1. (001)-oriented Au1 Cu1 Sn2 surface (No. 58), t$_{film}$ = 8.7 Å: PBE surface energy σ 0.67 J m-2